| formula | symmetry | observed | method | remark | heat of formation [eV atom⁻¹] |
|---|---|---|---|---|---|
| Sr$_{3}$CaCl$_{4}$Br$_{4}$ | Cm, monoclinic | - | PBEsol | - | -2.40 |
| Sr$_{4}$AsI$_{5}$ | C2/m, monoclinic | - | PBEsol | - | -1.77 |
| Ba$_{4}$CaTe$_{5}$ | R$\bar{3}$m, rhombohedral | - | optB88-vdW | - | -1.85 |
| InGaAs$_{2}$O$_{8}$ | P$\bar{1}$, triclinic | - | HSE06 | - | -1.41 |
| AgCuAl$_{2}$S$_{4}$ | I$\bar{4}$2m, tetragonal | - | HSE06 | - | -0.90 |
| Co$_{2}$Sn$_{3}$ | P$\bar{3}$m1, trigonal | - | SevenNet-l3i5 (machine-learned potential) | - | -0.01 |
| MgZn$_{3}$F$_{8}$ | Immm, orthorhombic | - | r2SCAN | - | -2.90 |
| Al$_{4}$N$_{3}$P | Cm, monoclinic | - | HSE06 | doubtful: it includes the strain energy of another functional's geometry | -1.09 |
| SbInSe3 | P21/m | - | PBEsol | - | -0.38 |
| CaSnO$_{2}$S | P4mm, tetragonal | - | RPA@r2SCAN | - | -2.15 |
| Zr$_{2}$Fe | Cmcm, orthorhombic | - | OFR2 | doubtful: it includes the strain energy of another functional's geometry | -0.09 |
| Sc$_{2}$PtGa$_{3}$ | P3m1, trigonal | - | OFR2 | - | -0.84 |
| Sc$_{6}$AlGaN$_{2}$ | Fm$\bar{3}$m, cubic | - | rSCAN | doubtful: it includes the strain energy of another functional's geometry | -1.27 |
| Au2Cu2In | C2/m | - | optB88-vdW | doubtful: it includes the strain energy of another functional's geometry | -0.05 |
| K$_{3}$Na$_{3}$H$_{4}$F$_{2}$ | Cm, monoclinic | - | PBEsol | - | -1.00 |
| Ti$_{2}$Zn$_{2}$NiCuAl$_{2}$ | P$\bar{4}$m2, tetragonal | - | MS-PBEl | - | -0.34 |
| Zr2AgGa | P4/mmm | - | PET-MAD-S 1.6 (machine-learned potential) | - | -0.29 |
| LiCa2La3Co3Cu3 | C2 | - | PBEsol | - | 0.03 |
| BaLaAg2Sb2 | P-3m1 | - | LDA | doubtful: it includes the strain energy of another functional's geometry | -0.76 |
| Ru$_{4}$NiAl$_{5}$ | P4/mmm, tetragonal | - | r2SCAN+rVV10 | - | -0.71 |
| Mn$_{2}$RhGe | P4/mmm, tetragonal | - | MS-B86bl | - | -0.32 |
| Al7As2Sb5 | R3m | - | PET-OMAD-S+D3(BJ) (machine-learned potential) | - | -0.10 |
| RhPtCu4 | P4/mmm | - | r2SCAN | - | -0.03 |
| Nb$_{2}$AuB$_{2}$ | Cmmm, orthorhombic | - | rev-vdW-DF2 | doubtful: it includes the strain energy of another functional's geometry | -0.56 |
| ZrTaTi2Ge2 | P4mm | - | LAK | doubtful: it includes the strain energy of another functional's geometry | -0.55 |
| D03 Fe3Ga | Fm-3m | - | r2SCAN-L | - | -0.09 |
| ZrSiC$_{2}$ | P3m1, trigonal | - | PET-OMAD-S (machine-learned potential) | - | 0.01 |
| Ti$_{6}$AgGe | P$\bar{6}$m2, hexagonal | - | LDA | doubtful: it includes the strain energy of another functional's geometry | -0.22 |
| In6PAs5 | C222 | - | r2SCAN | - | -0.39 |
| ScPt$_{6}$Zn | P4/mmm, tetragonal | - | LDA | - | -0.72 |
| MgSiO3 post-perovskite | Cmcm | MgSiO3 (enstatite, Pbca): formation enthalpy = -1545.6 kJ/mol (298.15 K) | r2SCAN+D3(BJ) | - | -2.94 |
| TaTiNb$_{4}$Si$_{4}$ | P4/m, tetragonal | - | WC | doubtful: it includes the strain energy of another functional's geometry | -0.74 |